compound & functional & remark & energy required to break the bond at T = 0 K [eV] \\
\hline
reaction SiOF(OH)(g) → SiF(OH)(g) + O(g) & CCSD(T)//ωB97X-D3(BJ) & not checked against measurements & 5.48 \\
RhO(OH) → RhO + OH (gas phase) & CCSD(T)//ωB97X-D3(BJ) & not checked against measurements; some of this molecule's thresholds have a large triples correction & 3.24 \\